According to HISS, an O vacancy with added N near the interface of SiO2 on Si0.75Ge0.25(001) strained to Si (0.3 Å into the Si0.75Ge0.25 from interface 1) (remark: one site in one model; the defect moves or rebonds away from this site; not checked against measurements) has an E_bind(N) (relative to the isolated atom, εF at the VBM of Si0.75Ge0.25, positive if exothermic) of 5.90 eV.

At the rev-vdW-DF2 level, the reaction Si3H8* → SiH3SiH2SiH2* + H* on Si-terminated IrSi(011) (axes b < a < c) precovered with 5.1 F per nm² (A = 1.57 nm²) (remark: not checked against measurements; an adsorbed state may be short-lived; it may split as it lands) shows a reaction energy with each species adsorbed separately of -1.41 eV.

According to LDA on r2SCAN+rVV10 geometries, a ferroelectric o-phase (Pca21) Hf0.5Zr0.5O2 (001) layer between two grounded O-terminated RuO2 (100) contacts (8 cation planes thick, ordered alloy, rutile RuO2 strained to fit the film, abrupt single-domain model, polarization counted from cubic fluorite, with 1/2 O added and 1/2 H added for each outermost cation at its top interface) (remark: not checked against measurements; sensitive to spin; such voltages were far off in lab checks, mostly with the wrong sign) has a Vbi at D = 0 (top electron barrier minus bottom) of 1.05 V.

At the HSE06-D3(BJ) on r2SCAN+rVV10 geometries level, the AbBcBbA BcCaCcB → AbBcBbA CaAbAaC interlayer slide in parallel bilayer MoGe2N4 (stacking listed bottom to top, anions in uppercase) (remark: not checked against measurements) shows a change in the electrostatic potential offset (upper vacuum plateau minus lower) of -241.3 mV and a switchable vertical polarization in 2D (half the absolute difference in areal dipole density between the two states) of 1.068 pC/m.